DFT results

At the PBEsol+D3 level, Ge2Si2N4SO (Cm) (remark: doubtful: it includes the strain energy of another functional's geometry) shows an energy of formation of -1.07 eV per atom. According to LDA, rhombohedral MgNi₄S₆ (R3̄, No. 148) (remark: doubtful: it includes the strain energy of another functional's geometry) has an energy of formation of -0.56 eV per atom. Experiment gives Na2SeO4 (Fddd) a formation enthalpy of -258 kcal/mol (298 K). According to PBEsol+D3(BJ), orthorhombic sodium selenate (Fddd, No. 70) (remark: doubtful: it includes the strain energy of another functional's geometry) has an energy of formation of -1.46 eV per atom. According to PET-MAD-S 1.6 (machine-learned potential), trigonal WVN₂ (P3̄m1, No. 164) has an energy of formation of -0.78 eV per atom. At the PET-OMat-S (machine-learned potential) level, trigonal InAl₂P₂As (P3m1, No. 156) shows an energy of formation of -0.42 eV per atom. At the SevenNet-0 (machine-learned potential) level, trigonal TiMoN₂ (P3̄m1, No. 164) shows an energy of formation of -1.04 eV per atom. At the PBEsol level, hexagonal ordered Ta₀.₅Nb₀.₅N (P6̄m2, No. 187) (remark: doubtful: it includes the strain energy of another functional's geometry) shows an energy of formation of -1.51 eV per atom. At the SevenNet-0 (machine-learned potential) level, monoclinic Ge₂Bi₂SeSTe₃ (Cm, No. 8) shows an energy of formation of -0.20 eV per atom. According to rev-vdW-DF2, a sheet of orthorhombic lead(II) oxide (Pmn2₁, No. 31) (1L) has an energy of formation of -1.17 eV per atom. According to optB88-vdW, tetragonal ordered W₀.₅Mo₀.₅Si₂ (P4/mmm, No. 123) (remark: doubtful: it includes the strain energy of another functional's geometry) has an energy of formation of -0.22 eV per atom. According to vdW-DF-cx, a sheet of monoclinic MnNi₂Cl₆ (C2/m, No. 12) (1L) (remark: doubtful: it includes the strain energy of another functional's geometry) has an energy of formation of -0.86 eV per atom. At the LDA level, monoclinic ordered Sn₀.₅Ge₀.₅C (Cm, No. 8) shows an energy of formation of 0.60 eV per atom. At the PBEsol level, monoclinic Fe₂SbAsS₂ (P2₁, No. 4) shows an energy of formation of -0.53 eV per atom. At the optB86b-vdW level, a sheet of α-tin monoxide (P4/nmm, No. 129) (1L) (remark: doubtful: it includes the strain energy of another functional's geometry) shows an energy of formation of -1.36 eV per atom. According to PET-OMat-S+D3(BJ) (machine-learned potential), SnPtS2Se2 (Pm) has an energy of formation of -0.45 eV per atom. At the PBE+D3(BJ) level, monoclinic HfSeS (Cm, No. 8) shows an energy of formation of -1.51 eV per atom.